- amorphous Si3N4 with 4.3 NH2 and 4.3 NH per nm², etch step (*N)3SiF + HF(g) + NH3(g) → (*N)2SiF2 + *NH + NH3(g) (HF breaking the Si-N back bond, with NH3 as the proton's relay), at the Si that starts bonded to F at 1.61, N at 1.74, N at 1.74 and N at 1.75 Å, whose 1.74 Å bond breaks, 1.16 nm² cell: HSE06-D3(BJ)//r2SCAN+rVV10 (remark: its edge-sharing tetrahedra may be unusually reactive; one patch of a glass that a learned potential made; one site of one small amorphous model; the surface is metastable, as it has a lower form) calculated E_g (thin slab with surface states, after the step, any gaseous product desorbed) 4.72 eV, highest occupied energy level of the slab relative to vacuum after the reaction step and removal of any gaseous product -5.54 eV, E_LUMO − E_vac of the slab (after the step, any gaseous product desorbed) -0.82 eV
- Si(111) with a monolayer of H (one on each outermost Si atom), etch step (*Si)Si(OH)3 + H2O(g) + H2O(g) → *SiH + H2O(g) + Si(OH)4(g) (H2O breaking the last Si-Si back bond, with a second H2O as the proton's relay; once the site has reacted with 2 H2O), 1.15 nm² supercell: r2SCAN+rVV10 (remark: its k-points omit Γ, so the gap may be too wide; may include the relief of strain in an etched pit) calculated E_g (thin slab with surface states, after the step, any gaseous product desorbed) 1.50 eV
- α-cristobalite SiO2(101) with 4.9 single silanols per nm², etch step (*O)3SnF + H2O(g) → (*O)2SnF(OH)···*OH (H2O adding across the Sn-O back bond; Sn in place of the reacting Si atom), 1.63 nm² cell: HSE06-D3(BJ)//r2SCAN+rVV10 calculated thin-slab bandgap (before the etch step, surface states included) 6.20 eV, E_HOMO − E_vac of the slab before reaction -9.18 eV, E_LUMO − E_vac of the slab before reaction -2.97 eV, calculated electronic gap of the thin slab model at the TS geometry, counting surface states 6.05 eV, calculated bandgap of the thin slab with surface states in the adsorbed-product configuration 6.30 eV
- Si0.5Ge0.5(100)-(2×1), with one H on each dimer atom, etch step (*Ge)2(*GeH)Si(OH) + H2O(g) → (*Ge)2Si(OH)2 + *GeH2 (H2O breaking the Si-Ge dimer bond), at the Si that starts bonded to O at 1.66, Ge at 2.39, Ge at 2.39 and Ge at 2.46 Å, whose 2.46 Å bond breaks, 1.22 nm² cell: HSE06-D3(BJ)//r2SCAN+rVV10 (remark: its k-points omit Γ, so the gap may be too wide; one random arrangement of the alloy) calculated thin-slab bandgap (before the etch step, surface states included) 2.03 eV, E_HOMO − E_vac of the slab before reaction -5.14 eV, E_LUMO − E_vac of the slab before reaction -3.10 eV, calculated electronic gap of the thin slab model at the TS geometry, counting surface states 2.05 eV, calculated bandgap of the thin slab with surface states in the adsorbed-product configuration 2.07 eV